DFT results

PBEsol gives Mn replacing Zn in ZnCdSSe (space group Pmm2) (in-plane biaxial strain of +0.75%, (100)-oriented ({100} in the tetragonal setting), 1 of 8 sites doped) a net spin magnetic moment per cell of 5 μ_B and a maximum site-projected spin moment of 3.989 μ_B. LDA gives Hg replacing Ga in GaSc3N4 (space group R-3m) (1 of 4 replaced) (remark: doubtful) a net spin magnetic moment per cell of 0.419 μ_B and a maximum site-projected spin moment of 0.055 μ_B. WC predicts that N replacing O in tetragonal hafnium(IV) oxide (-2% equibiaxial strain parallel to (001), N doping level 25%) (remark: doubtful: the moment doesn't fit the electron count, so bands are partly filled on this k-mesh) has a net spin magnetic moment per cell of 0.744 μ_B and a maximum site-projected spin moment of 0.517 μ_B. PBE predicts that N replacing O (6-fold site) in BiNa3O4 (space group Cmmm) (-0.8% biaxial strain in the (001) plane (indexed on the ordered cell), 12.5% N doping) has a net spin magnetic moment per cell of 1 μ_B and a maximum site-projected spin moment of 0.530 μ_B. LDA gives Ge substituting for P in zinc-blende BP (space group F-43m) (1 in 27) (remark: doubtful: the moment doesn't fit the electron count, so bands are partly filled on this k-mesh) a net spin magnetic moment per cell of 0.632 μ_B and a maximum site-projected spin moment of 0.054 μ_B. PBEsol predicts that C replacing N (site 2 of 4) in Ge2TiSiN4O2 (space group P1) (8.33% C substitution) has a net spin magnetic moment per cell of 0.999 μ_B and a maximum site-projected spin moment of 0.354 μ_B. r²SCAN+rVV10 predicts that neutral antisite Cr on the S sublattice (next to 3 Cr) in CrMoS4 (space group P-6m2) (periodic cell with 24 atoms) has a net spin magnetic moment per cell of 14 μ_B and a maximum site-projected spin moment of 4.147 μ_B. r2SCAN gives a neutral Sn vacancy (site 3 of 3) in Sn3GeO8 (space group Pmmm) (periodic cell with 24 atoms) a net spin magnetic moment per cell of 4 μ_B and a maximum site-projected spin moment of 0.514 μ_B.